First-principles data

Hg5PbSeTe5 in P3m1, trigonal
functional: GGA-PBE
average volume per atom: 37.6 Å³ per atom

Mo3P in I-42m, -3.6% biaxial strain in the (001) plane
functional: GGA-PBE
DOS within ~0.4 eV of EF: 0.683 states/eV per atom

Sr2KAsI2 in P-6m2, hexagonal, on the lattice of RbSr2AsI2
functional: HSE06@PBE
theoretical direct band gap: 1.574 eV

ordered ZrSi0.5Ge0.5 in Pmmm, orthorhombic
functional: MACE-MPA-0 (machine-learned potential)
remark: without LO-TO splitting
top zone-centre optical mode: 304 1/cm